Simulation summary

According to r2SCAN, Ti2V2Si3Pd (Pm) (-1% uniaxial strain along [001]) has a DOS near EF (about ±0.2 eV) of 0.699 states/eV per atom, a strain energy per atom of 0.664 meV atom⁻¹ and a uniaxial tensile stress (negative in compression) of -1.341 GPa.

According to PBEsol, orthorhombic Pt5Pd4Fe2Mn (Pmm2) ([010] axis strained uniaxially by -1%) has a mean atomic volume of 14 Å^3/atom.

At the PBEsol level, trigonal ZnCdMgO3 (P3m1) (biaxially strained by +2% in the (11-20) plane, cell otherwise fixed) (remark: doubtful) shows a static εr of 23.

According to GFN1-xTB (tight binding), trigonal TaSi3C2Ge2 (P3m1) (remark: without LO-TO splitting) has an ω_max(Γ) of 921 1/cm.

At the PBEsol level, M'-YTaO4 (P2/c) (+3% biaxial strain in the (100) plane) shows a hole effective mass mh* harmonically averaged over directions of 1.892 m₀, a strain energy per atom of 16.38 meV atom⁻¹ and an average in-plane stress (tensile positive) of 6.913 GPa.

According to PET-OMat-S (machine-learned potential), CdZnS2 (R3m) (-1.6% uniaxial strain along [0001]) has a strain energy per atom of 1.725 meV atom⁻¹ and a uniaxial tensile stress (negative in compression) of -1.467 GPa.

At the PBEsol level, vacancy-ordered double perovskite Cs2TeI6 ([111] axis strained uniaxially by +2%) shows a mean atomic volume of 44 Å^3/atom.

According to PBE+D4, 3C-SiC (sheared by +3.6% between the [001] and [110] axes) (remark: doubtful) has an effective mass of electrons of 0.29 m₀. Experimentally, unstrained SiC (cubic, F-43m) has an electron mass of 0.345 m_e (average mass at X valley).

At the PBE level, a free-standing 2D crystal of HfS2 (+3% equibiaxial in-plane strain) shows a frequency of the lowest Γ-point optical mode (negative values denote imaginary frequencies) of 131.5 1/cm.

At the GFN1-xTB (tight binding) level, HfZr3Se8 (P-43m) shows a mean atomic volume of 24 Å^3/atom.

According to PBE+D3(BJ), TaReS2Se2 (P-6m2) has an a-axis lattice constant of 3.332 Å, a unit cell dimension c of 12.05 Å, a calculated density of 8.443 g/cm³ and a mean nearest-neighbour distance of 2.490 Å.

According to PBE, Sn4Ge3 (C2/m) (-2.4% biaxial strain in the (010) plane) has a mean atomic volume of 25 Å^3/atom.